reactant complex of the gas-phase ligand exchange Hf(N(CH3)2)4 + Zn(C2H5)2 → Hf(N(CH3)2)3(C2H5) + Zn(N(CH3)2)(C2H5), calculated as a singlet
functional: PBE0-D3(BJ)//ωB97X-D3(BJ)
remark: not checked against measurements
298 K enthalpy referenced to the isolated reactants: -37.2 kJ/mol

Pca2₁ Hf$_{0.5}$Zr$_{0.5}$O$_{2}$ with 6.25% La on cation sites and 3.12% Cl on anion sites, stress-free, single Hf$_{15}$Zr$_{15}$La$_{2}$O$_{62}$Cl$_{2}$ special quasirandom structure, collective polarization reversal through the nonpolar tetragonal intermediate
functional: r2SCAN
remark: not checked against measurements; the tetragonal structure is distorted
polarization reversal barrier: 74.8 meV per formula unit
energy difference between the reversed and initial states at fixed dopant positions: 37.6 meV per formula unit
P$_{s}$ = ΔP/2 along the c axis: 49.7 μC cm⁻²

F-terminated α-Al$_{2}$O$_{3}$(0001) (15.3 F/nm²), reaction Al* + 3 F* + 2 PEt3(g) → Al vacancy + AlF3(PEt3)2(g) at a top Al atom (originally bonded to 3 O and 3 F), 1.37 nm² slab cell
functional: rev-vdW-DF2//r²SCAN+rVV10
remark: not checked against measurements
total reaction energy per atom removed: 1.83 eV

bare Ru(0001), ordered monolayer of the amine C10H6F17N (R-NH2 → RNH2*, R = 1H,1H,2H,2H-perfluorodecyl), 2.65 molecules per nm², 1 per cell
functional: optB88-vdW on rev-vdW-DF2 geometries
remark: not checked against measurements; noisy by about 0.05 eV
surface work function prior to functionalisation: 5.33 eV

InAl$_{3}$As$_{4}$ (P$\bar{4}$3m), Ti in an interstitial position ($\mathrm{Ti_{i}}$), ordered alloy
functional: DD-RSH-CAM
remark: a lower state may be missing; a less sure level; less sure for a partly filled d or f shell; this method missed its lab check
trap level E$_{t}$ − E$_{v}$ (2+/+): 0.99 eV
trap depth E$_{c}$ − E$_{t}$ (2+/+): 1.27 eV

zirconium disilicide (Cmcm), interstitial S ($\mathrm{S_{i}}$) diffusion, kick-out configuration with S in place of Si at the energy minimum, transport along the fastest axis [100], 1 bar S$_{2}$ atmosphere, hypothetical dilute solution with no compound forming
functional: r²SCAN + harmonic transition-state theory
remark: not checked against measurements; one saddle of the network is mostly a move of host atoms, with an assumed prefactor
log10 P (permeability in atoms/m/s, T = 100 °C): -32.3
log10 P (permeability in atoms/m/s, T = 400 °C): -10.2
log10 P (permeability in atoms/m/s, T = 800 °C): 0.2

baddeleyite-type hafnia, N–Ca complex ($\mathrm{N_{O}}$–$\mathrm{Ca_{Hf}}$), charge +1, spin 1, on the O site with 3 Hf at a mean 2.08 Å, about C1 symmetry, nucleus: Hf with 6 O at 2.04 to 2.20 Å and 1 N at 2.30 Å, 2.3 Å from the atom with the most spin
functional: DD-PBE0 on HSE06 geometries
net unpaired spin inside the atomic Voronoi polyhedron: 0.017 electrons

Pca2_1 Hf$_{0.5}$Zr$_{0.5}$O$_{2}$(111) ferroelectric capacitor with Ir(111) electrodes under short-circuit boundary conditions, 6 cation planes thick, ordered alloy, fcc Ir strained to fit the film, abrupt single-domain model, polarization counted from cubic fluorite, with 1/2 O added for each outermost cation at its top interface, polarized away from the top interface
functional: RPBE on r²SCAN+rVV10 geometries
remark: the same calculation in HSE06 missed its lab check
n-type SBH (polarization away from the interface): 2.59 eV
electron Schottky barrier height with polarization pointing toward the interface: 2.07 eV
p-type Schottky barrier with polarisation pointing away from the interface: 1.51 eV
p-type Schottky barrier with polarisation pointing towards the interface: 2.04 eV

hexagonal lanthana (P$\bar{3}$m1), C substituting for La ($\mathrm{C_{La}}$), net magnetization 1 μB (q = +2), 0 μB (q = +1)
functional: DD-r²SCAN
remark: the same atoms are lower as another defect; the host also self-traps holes; such values missed their lab check
vertical photoionization energy for hole emission from charge state +2: 2.57 eV

the aqueous cleavage of the Hf-N bond of Hf(NH2)3-NHHf(NH2)3 (a cluster model of a nitrogen-rich nitride of Hf) by HF2⁻, 3 further explicit waters, etchant at 1 mol/L, a path on which the metal first binds the new group
functional: r²SCAN-D4/SMD//B3LYP-D4
remark: this method missed its lab check; the metal has fewer neighbors than in many solids, so may react far more easily than its film; the metal may hold too few waters; ωB97M-V's barriers on metals are below measured ones; forms with a further bridge, which can be much lower, were left out
log10 of the Eyring rate constant per bond (s⁻¹) at 25 °C and 1 M etchant: 5.4

perovskite BaTiO3 with 1 K for Ba and 1 Nb for Ti in 8 formula units, one quasi-random cell, stress-free, space group Cm
functional: r²SCAN+rVV10
remark: not checked against measurements
average Nb–ligand bond length: 1.992 Å
shortest Nb–X bond (X = any bonded atom): 1.923 Å
Nb effective coordination number: 5.9
largest Nb displacement magnitude u$_{max}$ from ideal positions: 0.10 Å
largest O displacement magnitude u$_{max}$ from ideal positions: 0.05 Å

H-doped Σ5 (001) twist grain boundary of fcc Cu, interstitial impurity, 3.13 impurity atoms per nm²
functional: r2SCAN
increase in normal expansion over the pure, solute-free grain boundary: 0.07 Å

amorphous In-Zn oxide (In:Zn = 5:1), O atom (bonded to 1 In and 2 Zn at 1.87 to 2.03 Å), defect-free, quenched sample 6
functional: r2SCAN
remark: such values missed their lab check; a learned potential made the glass
NQCC C_Q for ¹⁷O: 4.11 MHz
EFG asymmetry parameter η: 0.09

hydroxylated monoclinic ZrO$_{2}$($\bar{1}$11) surface with a bridging OH density of 4.5 nm⁻², reaction O-H* + TaCl5 → O-TaCl4* + HCl (first ligand exchange), in-plane supercell area 1.33 nm²
functional: r²SCAN+rVV10
remark: this method missed its lab check on barriers; a more strongly bound state lies off this path; the saddle covers only part of the step
activation energy from the adsorbed state: 0.50 eV

arsenic selenide (C2/m), Be substituting for As ($\mathrm{Be_{As}}$), 4i Wyckoff site, 6 Se neighbours, mean distance 2.68 Å
functional: DD-RSH-CAM
remark: a charge may not be stable; this method missed its lab check
trap level E$_{t}$ − E$_{v}$ (+/−): 0.10 eV
trap depth E$_{c}$ − E$_{t}$ (+/−): 0.83 eV

Q³ α-cristobalite SiO$_{2}$(101) surface (4.9 SiOH nm⁻²), band of the C-H stretch of CH bonded to two C and Ru (5 modes per cell) at the reacting site before the step O-Ru(C5H5)(CO)2* + H2O → O-Ru(OH)(CO)2* + CpH (earlier: RuCpEt(CO)2 binds at O-H and loses Et as C2H6), 1.6 nm² per periodic cell
functional: r²SCAN+rVV10
mean internuclear distance r of the bonds taking part in the stretch: 1.080 Å
bond-parallel Cartesian force constant k$_{∥}$ between the two bonded atoms: 34.3 eV/Å²